Calculated properties

## bare Cu(100) following sulfur adsorption, 1.0 × 10¹⁴ cm⁻² S added, 1.01 nm² cell
r²SCAN+rVV10 results
remark: from a provisional projection
⟨ICOHP⟩ of intact Cu–Cu back bonds, before modification, surface Cu sites taking up 1 added S: -0.91 eV
mean ICOHP of the intact Cu–Cu back bonds after modification, for surface Cu bonded to 1 added S: -0.81 eV